- zeta-C3Nb4: RPBE DOS within ~0.4 eV of EF 0.348 states/eV per atom
- AsB6P5 (space group Cm): DFT (r2SCAN) a 10.72 Å, b-axis lattice constant 3.234 Å, cell parameter along the c axis 9.150 Å
- AlGa2N3(11-20) surface (space group P3m1), t_film = 6.4 Å: WC E_vac − E_CBM 3.90 eV
- BiBr9Cs3Sb (space group P3m1): DFT (LDA) mh* (harmonic average over directions) 1.012 mₑ
- ordered YSc0.5In0.5N2 (space group R-3m): PET-OMAD-S (machine-learned potential) V/N 13.0 Å³/atom
- LuO3Y (space group R3c): MACE-MPA-0 (machine-learned potential) arithmetic mean of the Voigt and Reuss shear moduli 70.07 GPa, Hill Young's modulus EH 181.2 GPa, C11 266.3 GPa, C12 130.4 GPa, C13 89.26 GPa, C33 194.5 GPa
- ordered MoS0.5Te1.5 (space group P3m1), neutral vacancy on the S sublattice (V_S), supercell of 24 atoms: DFT (LDA) largest single-site spin moment (m_max) 0.001 μ_B
- ordered Sn0.5Ge0.5C (space group P3m1), Al on the Ge site (Al_Ge) (site 2 of 2), substituted fraction x = 1/8: PBE+D3(BJ) (remark: doubtful: it includes the strain energy of another functional's geometry) ΔE_sub -0.18 eV
- ordered Ge0.25Si0.75 (space group R3m): HSE06@PBE calculated energy gap 1.08 eV
- lanthanum yttrium oxide (LaYO3) (space group P3m1), Ti on the Y site (Ti_Y), 25% Ti doping, -1.2% biaxial strain in the (0001) plane: DFT-PBE total spin moment per cell 0.999 μ_B, largest single-site spin moment (m_max) 0.372 μ_B
- CoRh, (001) slab, ~8 Å thick ({10-11} of the parent hexagonal lattice), outermost Co replaced by Ni: DFT (r2SCAN) net magnetic moment μ 1.15 μ_B/atom
- ordered Cs0.25Rb0.75H (space group Pm-3m), Ba on the Cs site (Ba_Cs), substituted fraction x = 1/4: PBE+D3(BJ) calculated largest energy gap near the Fermi level 2.405 eV, calculated energy separation between the highest filled and lowest empty states 0.000 eV